DFT results

## diamond-cubic germanium (Fd-3m), Hg<sub>Ge</sub>, at the measured lattice, charge 0, spin 1, about C3v symmetry, nucleus: Ge with 3 Ge at 2.43 Å and 1 Hg at 2.50 Å, 2.5 Å from the atom with the most spin
DD-PBE0 on HSE06 geometries results
remark: the ground state is unsure; probably depends on the cell's size; sensitive to the k-mesh; rough, as it's sensitive to the k-mesh; the isotropic part lacks core polarization
⁷³Ge Fermi contact hyperfine interaction: 3.58 MHz
⁷³Ge axial hyperfine parameter b (defined by A∥ = a + 2b): 0.20 MHz

## wurtzite gallium nitride, (Cd<sub>Ga</sub> + Ge<sub>Ga</sub>) complex, charge +1, spin 1/2, about C1 symmetry, nucleus: Ge with 4 N at 1.83 to 1.89 Å, part of the defect, 3.92 Å from the atom with the most spin
PBEsol on HSE06 geometries results
remark: the isotropic part lacks core polarization
⁷³Ge Fermi contact hyperfine interaction: 0.73 MHz
⁷³Ge axial hyperfine parameter b (defined by A∥ = a + 2b): 0.00 MHz